Simulation summary

Task: estimate the DFT (LDA) result for ZrO2:Sc,W (6.25 and 3.12 cat%, respectively) in the monoclinic P21/c phase (zero external stress, random alloy modelled by one Zr29Sc2WO64 SQS) (remark: not checked against measurements).
Answer: calculated energy band gap (counting any defect levels) 2.49 eV

Q: What does r2SCAN+rVV10 give for a surface N atom (bonded to 3 Al, and to C of the adsorbate; 0.1 Å above the adsorbate-free surface's top heavy atom) beside intact adsorbed W(CO)6 on bare AlN(10-10) (coverage 1.08 per nm²) (remark: at best metastable, as a reacted form is lower; a bond of the surface opens)?
A: The distance from N to its nearest bonded Al neighbour is 1.95 Å, the max. N-Al bond distance is 1.96 Å and the r(N_surf–C_ads) is 1.44 Å.

Q: What does HSE06-D3(BJ)//r2SCAN+rVV10 give for the reaction Co* + 2 Cl* + Hdmae(g) → Co vacancy + CoCl(dmae)(g) + HCl(g) (dmae = 2-dimethylaminoethoxide) at a top Co atom (originally bonded to 5 Cl) on CoCl2(10-14) (1.49 nm^2 surface supercell) (remark: r2SCAN+rVV10 missed its lab check on which materials etch; its electronic state is in doubt)?
A: The overall reaction energy per atom removed is 3.01 eV.

Q: What does r2SCAN on HSE06 geometries give for the Sc_Hf-V_O complex in monoclinic hafnium oxide (charge +2, spin 1/2, on the O site with 3 Hf at a mean 2.08 Å, about C1 symmetry, nucleus: Hf with 7 O at 2.03 to 2.23 Å, 2.19 Å from the atom with the most spin)?
A: The integrated spin magnetization in the atom's Voronoi volume is -0.009 electrons.

Task: estimate the r2SCAN ΔSCF on r2SCAN+rVV10 geometries result for a C atom (bonded to 3 H and Hf, and to 3 Ru of the surface) of intact adsorbed Hf(MeCp)2Me(OMe) on bare Ru(0001) (coverage 0.63 per nm²) (remark: not checked against measurements; partly dissociated, with a bond stretched by over 18%; at best metastable, as a reacted form is lower).
Answer: core-level C 1s binding-energy shift (relative to C bonded to 3 H and Hf in gaseous Hf(MeCp)2Me(OMe), after adding the adsorbate-free surface's work function) 1.58 eV, initial-state part of the C 1s shift (relative to C bonded to 3 H and Hf in gaseous Hf(MeCp)2Me(OMe), after adding the adsorbate-free surface's work function) 4.30 eV and final-state (screening) part of the C 1s shift (relative to C bonded to 3 H and Hf in gaseous Hf(MeCp)2Me(OMe), after adding the adsorbate-free surface's work function) -2.72 eV

Task: estimate the HSE06 on r2SCAN geometries result for an O atom (neighbours Ga at 1.86 Å (which has 3 O), Zn at 2.00 Å (4 O), Zn at 2.05 Å (5 O), In at 2.13 Å (5 O); 3.58 Å from the defect) at an O vacancy holding one H (charge 0; as H on metal; the missing O was bonded to 1 In and 2 Ga; nearest metals Ga at 1.7 Å, Ga at 1.9 Å, In at 2.4 Å, Ga at 3.4 Å and Zn at 3.5 Å) in amorphous In-Ga-Zn oxide (In:Ga:Zn = 1:4:1) (remark: a learned potential made the glass; it may ionize in a larger cell; this form is never the stable one in HSE06).
Answer: s-channel spin population in the atom's projector augmented-wave sphere 0.008 electrons and spin-up minus spin-down p occupancy of the atom's PAW sphere 0.042 electrons

Task: estimate the RPBE//rev-vdW-DF2 result for the cyclic adsorbate cyclo[CCH(O)CH2CH2CCHCH2CH2] on an Ir(100) slab (remark: the same calculation in rev-vdW-DF2 missed its lab check; some starts fell apart, so it may be short-lived).
Answer: energy of formation from H2O(g), CH4(g) and H2(g) 9.54 eV

Q: What does LAK on r2SCAN geometries give for an In atom (bonded to 6 O; 3.57 Å from the defect) at an O vacancy holding one H (charge -1; as H on metal; the missing O was bonded to 1 In, 1 Ga and 1 Zn; nearest metals In at 1.7 Å, Ga at 1.8 Å, Ga at 2.7 Å, Ga at 3.1 Å and In at 3.7 Å) in amorphous In-Ga-Zn oxide (In:Ga:Zn = 3:2:1) (remark: such values missed their lab check, which had only other elements; a learned potential made the glass; metals trap two of the electrons, and in HSE06 such forms are almost never as stable as charge +1; includes a lasting rearrangement of the glass)?
A: The C_Q (e²qQ/h) of ¹¹⁵In is 292 MHz.

Q: What does r2SCAN on HSE06 geometries give for Se on C's site in C [Fd-3m] (charge +1, spin 1/2, about Cs symmetry, nucleus: C with 3 C at 1.52 to 1.53 Å and 1 Se at 1.84 Å, 1.84 Å from the atom with the most spin) (remark: in a test radical the isotropic part was over 25% off the all-electron value)?
A: The A_iso(¹³C) is 69.8 MHz and the dipolar ¹³C hyperfine coupling constant T (A∥ = a_iso + 2T) is 2.59 MHz.

Task: estimate the r2SCAN+rVV10 result for the band of the O-O stretch of OH bonded to Hf and O (one mode per cell) at the reacting site after the step O-HfCl3* + H2O2 → O-HfCl2(OOH)* + HCl (earlier: HfCl4 binds at O-H and loses Cl as HCl) on α-cristobalite SiO2(101) with 4.9 single silanols per nm² (1.6 nm² cell) (remark: not checked against measurements; the product may have lower forms).
Answer: infrared intensity per cell for polarization perpendicular to the surface 2.1 km/mol

Task: estimate the r2SCAN with half a core hole result for an O atom (neighbours In at 2.11 Å (which has 6 O), In at 2.16 Å (6 O), In at 2.17 Å (6 O), In at 2.21 Å (6 O)) in a-InGaZnO4 at a low density of 5.53 g/cm³ (no defects, quench #6, broadening = 1 eV, energy calibrated to expt. ZnO peak) (remark: such values missed their lab check; a learned potential made the glass).
Answer: oxygen K-edge XAS onset (0.25 Mb cross-section threshold) 531.97 eV, centre of gravity of the oxygen K-edge X-ray absorption spectrum over 528–548 eV 538.49 eV, energy of the 1st of 2 peaks in the oxygen K-edge X-ray absorption spectrum 535.4 eV and O K-edge NEXAFS peak energy (2nd peak out of 2) 538.3 eV

Task: estimate the r2SCAN+rVV10//rev-vdW-DF2 result for H2O/Mo(321) with 1.8 acac nm⁻² preadsorbed (1.67 nm² cell, acac: acetylacetonate) (remark: the same calculation in rev-vdW-DF2 missed its lab check on clean surfaces; the layer has a lower arrangement that the search missed).
Answer: surface binding energy of the adsorbate, Eb (negative if bound) -0.96 eV

Q: What does r2SCAN+rVV10 give for a free-standing (100) film of 6 cation layers cut from non-polar orthorhombic (Pbcn) ZrO2 (indexed on a 5.0 × 5.6 × 5.2 Å cell, in-plane lattice relaxed, with areas as cut, bare) (remark: not checked against measurements; the Pbcn crystal isn't quite a minimum; the film left that phase as it relaxed, and what it became depends on the search)?
A: The mean surface M–(μ_2-O) bond distance is 1.98 Å, the average Bader charge on surface O atoms bonded to 2 cations is -1.21 e, the mean surface M–(μ_4-O) bond distance is 2.25 Å and the average Bader charge on surface O atoms bonded to 4 cations is -1.39 e.

Task: estimate the DFT-HSE06 result for F on O's site next to Zr on Al's site in α-Al2O3 [R-3c] (charge +1, spin 1/2, about C1 symmetry, nucleus: Al with 6 O at 1.83 to 1.98 Å, 3.56 Å from the atom with the most spin).
Answer: ²⁷Al CQ -3.12 MHz, quadrupolar asymmetry parameter ηQ 0.62, integrated spin magnetization in the atom's Voronoi volume 0.003 electrons, net s-electron spin within the atom's projector augmented-wave sphere 0.001 electrons, site-projected net spin of p character (PAW sphere) 0.001 electrons and d contribution to the site's PAW-sphere spin magnetisation 0.001 electrons

Q: What does DFT-HSE06 give for an Au_Hf center in ordered Hf0.5Zr0.5O2 [Pc] (overall spin moment 0 μB when the defect charge is -1, 1 μB when it is -2) (remark: from an extrapolated curve; such barriers missed their lab check, and real ones can be far lower)?
A: The classical e⁻ capture barrier (CCD curve crossing, q_initial = -1) is 0.34 eV.

Q: What does PBEsol ΔSCF on r2SCAN+rVV10 geometries give for a Cl atom (in ClH2Si; bonded to Si) of reacted SiH2Cl2 (split into ClH2Si (on N) and Cl (on Si)) on bare β-Si3N4 (10-10) surface (surface coverage 0.76 nm⁻²) (remark: its lab check passed, but had no case like this; other products may be lower)?
A: The Cl 2p3/2 core-level binding energy (CLBE, from the surface's pre-adsorption vacuum level, aligned to one measured peak) is 205.40 eV.